First-principles data

Ag1 O2 Rb1 (100) surface [C2/c], 6.5 Å slab by r²SCAN+D3(BJ) → electron affinity 1.62 eV
As1 Sc1 Sr1 [I4/mmm], substitutional Na impurity at the Sr site, site fraction 1/10 by HSE → average DOS within approximately ±0.4 eV of the Fermi level 0.718 states/eV per atom
Cl4 Hg1 K2 [C2/m] by TASK → theoretical direct band gap 4.030 eV
Cu7 Ga1 Si2 [I4/mmm], substitutional Pb impurity at the Ga site, site fraction 1/5 by PET-OMat-S (machine-learned potential) → substitution energy 1.04 eV
Hf4 N3 [R3m], substitutional Ti impurity at the Hf site (site 2 of 4), site fraction 1/16 by revTPSS → average DOS within approximately ±0.4 eV of the Fermi level 0.421 states/eV per atom, spin polarization near E<sub>F</sub> -1.51 %, cell spin magnetic moment 0.748 μB, maximum spin magnetic moment on a single atom 0.066 μB
Au2 Ca3 Zn9 [C2/m] by r²SCAN+SOC → average DOS within approximately ±0.4 eV of the Fermi level 0.367 states/eV per atom
Al2 Co1 Cu1 Ru2 (110) surface [P4/mmm], 6.1 Å slab by GGA-PBEsol (remark: doubtful) → average DOS within approximately ±0.2 eV of the Fermi level 1.183 states/eV per atom
Ga2 Mn1 Pd3 (110) surface [P4/mmm], 4.4 Å slab by HSE → theoretical bandgap 0.00 eV
Rh1 Si1 Ti1 [Pnma] by TM → average DOS within approximately ±0.4 eV of the Fermi level 0.717 states/eV per atom
Co5 Ni6 Pt2 Rh3 [C2] by r²SCAN → average distance between Co and its 12 nearest neighbours 2.580 angstrom, average distance between Rh and its 12 nearest neighbours 2.575 angstrom
Ag2 I6 Te1 [P-31m], 2D sheet, 4-layer-thick film by PET-OMat-S+D3(BJ) (machine-learned potential) → cleaving energy 0.23 J/m2
Cr1 F6 Mg1 Rb1 [P312], substitutional K impurity at the Rb site, 16.7% K substitution by r²SCAN → cell spin magnetic moment 18 μB, maximum spin magnetic moment on a single atom 2.553 μB
Fe1 Ge4 Pt3 Y2 [P-4m2] by vdW-DF-cx → average DOS within approximately ±0.4 eV of the Fermi level 0.538 states/eV per atom
Al3 Hf1 Ni1 Rh2 Zr2 [Cm], neutral Rh-site vacancy, 27-atom cell, μ<sub>i</sub> = μ<sub>i</sub>(pure element) by r²SCAN+SOC (remark: doubtful: it includes the strain energy of another functional's geometry) → formation energy 2.78 eV
Al5 Ga2 P7 [R3m], substitutional As impurity at the P site (site 5 of 7), site fraction 1/21 by r²SCAN → lattice parameter a 3.876 angstrom, unit-cell parameter c 66.45 angstrom, doped-site bond distance d<sub>avg</sub>, averaged over the 4 nearest neighbours 2.432 angstrom, volume change per atom 0.508 %
Ni2GaGeO6 [R3], In substituting for Ga, 1 in 4 by r²SCAN → lattice parameter a 4.966 angstrom, unit-cell parameter c 13.45 angstrom, doped-site bond distance d<sub>avg</sub>, averaged over the 6 nearest neighbours 2.139 angstrom, volume change per atom 2.075 %
Co1 Nd1 Si3 [I4mm] by GGA-PBEsol → lattice parameter a 4.044 angstrom, unit-cell parameter c 9.537 angstrom
Tl3CO3F [P63/m], Hg substituting for Tl, 1 in 12 by DD-r²SCANH (remark: doubtful) → cell spin magnetic moment 0.000 μB, maximum spin magnetic moment on a single atom 0.000 μB
Ga1 Rh1 Se3, neutral Se-site vacancy (next to 1 Ga and 3 Rh) in a sheet, 20 atoms per supercell by LDA (remark: doubtful) → IP 5.40 eV
Al1 Au8 (101) surface [I4/mmm], 14.4 Å slab by GGA-PBEsol → theoretical bandgap 0.00 eV
Ti2NbSi6 [C222], (001) surface, 6.6 Å film by r²SCAN → surface energy σ 2.10 J/m2
Ge1 In1 Pd5 [P4/mmm] by GGA-PBEsol → average DOS within approximately ±0.4 eV of the Fermi level 0.416 states/eV per atom
SrIn<sub>2</sub>O<sub>4</sub> (strontium indium oxide) [Fd-3m] by r²SCANh → theoretical bandgap 3.19 eV; vs expt.: SrIn2O4 (tunnel structure, Pnma): band gap 3.6 eV
Nb6CrGa2 [P31m], Ge substituting for Ga, 1 in 6 by GGA-PBEsol → substitution energy -0.70 eV
GeSb<sub>2</sub>Te<sub>4</sub> (GST-124) [Pbam], 2D sheet, 1 monolayer by r²SCAN → electron affinity 3.78 eV
Ca4Pd2Au [R-3m], (0001) surface, 8.1 Å film by vdW-DF3-opt1 (remark: doubtful: it includes the strain energy of another functional's geometry) → surface energy σ 0.61 J/m2
Co1 Cr1 Mn1 Si1 (110) surface [F-43m], 7.9 Å slab by GGA-PBEsol (remark: doubtful) → average DOS within approximately ±0.2 eV of the Fermi level 0.809 states/eV per atom, spin polarization near E<sub>F</sub> 14.30 %, maximum spin magnetic moment on a single atom 2.846 μB
rock-salt InSe [Fm-3m], (001) surface, 14.5 Å film by r²SCAN → surface energy σ 0.25 J/m2
Ir3 Ta1 (0001) surface [R-3m], 11.1 Å slab by MS1 → work function 5.45 eV
Cr1 F6 La1 (001) surface [Fm-3m], 4.2 Å slab by HSE → net magnetic moment μ 0.38 μB per atom
Al3 Cu1 Si2 Y3 [P31m], substitutional Ga impurity at the Al site, site fraction 1/9 by GGA-PBEsol → average DOS within approximately ±0.4 eV of the Fermi level 0.417 states/eV per atom
Sc4Pt2CuZn [R-3m], (11-20) surface, 11.5 Å film by MACE-MPA-0 (machine-learned potential) → surface energy σ 1.08 J/m2